Computed values

[r2SCAN+rVV10] tetragonal Zn₂GeTe₄ (I4̄): K_0 = 38 GPa
[r²SCAN] orthorhombic Ir₃Rh₂NiW₂ (Amm2): K_0 = 338 GPa
[r2SCAN+rVV10] orthorhombic Ga₄As₂S₃ (Cmc2₁): K_0 = 46 GPa
[r2SCAN+rVV10] cubic Rb₂Se: K_0 = 16 GPa
[r2SCAN+rVV10] rhombohedral BiPbLa₂ (R3̄m): K_0 = 50 GPa
[r²SCAN] tetragonal Nb₄N₃: K_0 = 301 GPa
[r2SCAN+U] Cs3Mo12O36(AsO4) (I23): K_0 = 19 GPa
[r2SCAN+rVV10] monoclinic Ba₄Sb₂Te (Cc): K_0 = 31 GPa
[r²SCAN] triclinic TiBi₆F₂₂ (P1̄): K_0 = 40 GPa
[r²SCAN] orthorhombic Sn₃Al₂Ir₃Ru₃Ta₅Li₂ (Imm2): K_0 = 200 GPa
[PBEsol] WCrSi (I4/mmm): K_0 = 220 GPa
[r²SCAN] triclinic Lu₂BiScB₄O₁₂ (P1): K_0 = 100 GPa
[r²SCAN] tetragonal IrSi₂ (P4/mbm): K_0 = 205 GPa
[r²SCAN] orthorhombic AlBaAsO (Cmcm): K_0 = 59 GPa
[r²SCAN] monoclinic Al₃NiFe₂ (P2/m): K_0 = 135 GPa
[r²SCAN] hexagonal Nb₂Zr₄C₅As (P6₃/mmc): K_0 = 227 GPa
[r2SCAN+rVV10] tetragonal In₂BiTe₄ (I4/m): K_0 = 20 GPa
[r2SCAN+D4] tetragonal Hg₃Ra₅Sb (I4/mmm): K_0 = 22 GPa
[PBEsol] tetragonal AgIr₂P₂Cl (I4/mmm): K_0 = 105 GPa
[r²SCAN] triclinic Mo₅Cu₄O₁₇ (P1̄): K_0 = 86 GPa
[r2SCAN+U] tetragonal MnPb₂O₄ (P4₂/mbc): K_0 = 71 GPa
[r²SCAN] rhombohedral PdZr₈Mg₆Sc₈Ba₂C₁₁ (R3̄m): K_0 = 70 GPa
[r²SCAN] BaNb2O4 (Pbcm): K_0 = 153 GPa
[PBEsol] Mg21Ta10N30 (Cm): K_0 = 187 GPa